Calculated properties

Within PET-MAD-S 1.6 (machine-learned potential), V<sub>Sc</sub><sup>0</sup> in Rh<sub>4</sub>ScMg (F-43m) (24-atom cell, chemical potentials of the pure elements) is found to have an E<sub>f</sub> of 4.6 eV. V<sub>Nb</sub><sup>0</sup> (site 4 of 4) in MoNb<sub>7</sub> (P4/mmm) (Mo-rich environment, 32 atoms per supercell) was studied in DFT (PBEsol), where its E<sub>f</sub> equals 3.8 eV. A neutral Sr vacancy (site 2 of 2) in CoHfO8Sr4 (No. 65) (28-atom supercell, referenced to the pure elements) was studied in r2SCAN+rVV10 (remark: doubtful: it includes the strain energy of another functional's geometry), where its E<sub>f</sub> equals 8.7 eV. O<sub>i</sub><sup>0</sup> in BiPtBaO<sub>6</sub> (P312) (27-atom cell, chemical potentials of the pure elements) was studied in hybrid DFT (HSE06) (remark: doubtful: it includes the strain energy of another functional's geometry), where its E<sub>f</sub> equals 0.4 eV. Within SevenNet-l3i5 (machine-learned potential), Si<sub>Pt</sub><sup>0</sup> in PtTiSi (Pnma) (24-atom cell, chemical potentials of the pure elements) is found to have an E<sub>f</sub> of 1.9 eV. A neutral Ti vacancy (site 2 of 2) in Ti3InS6 (P-3m1) (30-atom cell, from the pure elements) was studied in MS-PBEl (remark: doubtful: it includes the strain energy of another functional's geometry), where its E<sub>f</sub> equals 3.3 eV. Within BEEF-vdW, V<sub>Al</sub><sup>0</sup> (site 1 of 3) in Al<sub>4</sub>ZnAg<sub>3</sub>Ba<sub>2</sub> (P-4m2) (30-atom cell, chemical potentials of the pure elements) (remark: doubtful: it includes the strain energy of another functional's geometry) is found to have an E<sub>f</sub> of 0.6 eV. Ge<sub>i</sub><sup>0</sup> in Ca<sub>5</sub>Ge<sub>3</sub> (I4/mcm) (Ge-rich environment, 32 atoms per supercell) was studied in DFT (r2SCAN), where its E<sub>f</sub> equals 0.7 eV. Within DFT (r2SCAN), Al<sub>Ga</sub><sup>0</sup> (site 4 of 4) in Al<sub>3</sub>Ga<sub>4</sub>N<sub>7</sub> (Cm) (28-atom cell, chemical potentials of the pure elements) is found to have an E<sub>f</sub> of -1.9 eV. Within MACE-MPA-0 (machine-learned potential), In<sub>i</sub><sup>0</sup> in In<sub>6</sub>P<sub>2</sub>AsSb<sub>3</sub> (Pmm2) (24-atom cell, chemical potentials of the pure elements) is found to have an E<sub>f</sub> of 1.3 eV. V<sub>Cu</sub><sup>0</sup> in CuNi (R-3m) (Ni-rich environment, 36 atoms per supercell) was studied in DFT (r2SCAN), where its E<sub>f</sub> equals 1.3 eV. Ni<sub>i</sub><sup>0</sup> in NiAgTe<sub>2</sub> (R-3m) (28-atom cell, chemical potentials of the pure elements) was studied in DFT (r2SCAN), where its E<sub>f</sub> equals 0.0 eV. Within DFT (PBEsol), V<sub>Ru</sub><sup>0</sup> (4-fold site) in Ru<sub>6</sub>ScP<sub>4</sub> (P-6m2) (33-atom cell, chemical potentials of the pure elements) is found to have an E<sub>f</sub> of 1.5 eV. Pd<sub>Se</sub><sup>0</sup> in Pd<sub>3</sub>K<sub>2</sub>Se<sub>4</sub> (Fddd) (36-atom cell, chemical potentials of the pure elements) was studied in rev-vdW-DF2 (remark: doubtful: it includes the strain energy of another functional's geometry), where its E<sub>f</sub> equals 2.0 eV. Ti<sub>Nb</sub><sup>0</sup> in NbTi<sub>4</sub>CN<sub>4</sub> (I4/mmm) (50-atom cell, chemical potentials of the pure elements) was studied in TM (remark: doubtful: it includes the strain energy of another functional's geometry), where its E<sub>f</sub> equals -1.1 eV. Within r2SCAN+SOC, a neutral La-on-Ca antisite in CaLa2Te3 (P-3m1) (24-atom cell, from the pure elements) is found to have an E<sub>f</sub> of 0.2 eV.